DFT results

According to r²SCAN, YCoZn (C2/m) has a log moment slope with log volume of 1.29 and a hydrostatic bulk modulus of 84.2 GPa.
According to r²SCAN, Ca2Mn2P2N (C2/m) has a log moment slope with log volume of 0.88 and a hydrostatic bulk modulus of 70.2 GPa.
At the r²SCAN level, RhCu2 (P-3m1) shows a log moment slope with log volume of 1.48 and a hydrostatic bulk modulus of 196 GPa.
At the r²SCAN level, τ-Zr2Co21B6 shows a log moment slope with log volume of 1.20 and a hydrostatic bulk modulus of 220 GPa.